1. rhombohedral niobium tungsten carbide NbW$_{2}$C$_{2}$ in R$\bar{3}$m, #166: r²SCAN energy of formation -0.27 eV per atom
2. rhombohedral yttrium gallium aluminum antimonide Y$_{3}$GaAlSb$_{5}$ in R3m, #160: r²SCAN energy of formation -0.51 eV per atom
3. YNiSi in P63/mmc: r²SCAN energy of formation -0.83 eV per atom
4. LaHf2Al4 in I4/mmm: optB88-vdW energy of formation -0.42 eV per atom
5. RbAuS in P-6m2: GGA-PBEsol energy of formation -0.62 eV per atom
6. trigonal TiZrSSe$_{3}$ in P3m1, #156: BEEF-vdW energy of formation -1.28 eV per atom
7. RbTlSb2S4 in C2: r²SCAN energy of formation -0.64 eV per atom
8. cubic Li-Pd-Ga compound LiPdGa$_{2}$ in Fm$\bar{3}$m, #225: r²SCAN energy of formation -0.52 eV per atom
9. monoclinic K$_{2}$CdThTeS$_{3}$ in Pm, #6: r²SCAN energy of formation -1.56 eV per atom
10. hexagonal zirconium copper germanide ZrCu$_{2}$Ge in P6$_{3}$/mmc, #194: r²SCAN energy of formation -0.35 eV per atom
11. orthorhombic rubidium sodium silver oxide RbNa$_{2}$AgO$_{2}$ in Pnnm, #58: LDA energy of formation -1.20 eV per atom
12. cubic cesium rubidium telluride CsRbTe in F$\bar{4}$3m, #216: PET-OMAD-S (machine-learned potential) energy of formation -1.00 eV per atom
13. BAl3N3Sb in P3m1: rVV10 energy of formation -0.66 eV per atom
14. TiCrRu2Ir4 in P4/mmm, #123: r²SCAN energy of formation -0.35 eV per atom
15. tetragonal Ti-Zr-Cu compound TiZrCu in I4mm, #107: HSE06 (remark: doubtful: it includes the strain energy of another functional's geometry) energy of formation -0.09 eV per atom
16. tetragonal AuCu$_{2}$SbS$_{4}$ in I$\bar{4}$2m, #121: r²SCAN energy of formation -0.20 eV per atom
17. orthorhombic niobium tungsten vanadium carbide NbWVC$_{3}$ in Amm2, #38: HSE06 energy of formation -0.14 eV per atom
18. monoclinic Ca$_{6}$Te$_{2}$Se$_{3}$ in C2/m, #12: HSE06 energy of formation -1.81 eV per atom
19. hexagonal WMoS$_{2}$Se$_{2}$ in P$\bar{6}$m2, #187: BEEF-vdW energy of formation -0.72 eV per atom
20. cubic Ag-Cd compound Ag$_{3}$Cd in Pm$\bar{3}$m, #221: GGA-PBEsol energy of formation -0.06 eV per atom
21. rhombohedral Ni-In-Sn compound Ni$_{3}$InSn$_{2}$ in R32, #155: BEEF-vdW energy of formation -0.16 eV per atom
22. Ba3HfTi2O9 in P-3m1: mBEEF energy of formation -3.49 eV per atom
23. PdInSn in P42/mmc: HSE06 energy of formation -0.52 eV per atom
24. orthorhombic thallium sodium titanium telluride Tl$_{2}$Na$_{2}$TiTe$_{4}$ in C222, #21: GGA-PBEsol energy of formation -0.48 eV per atom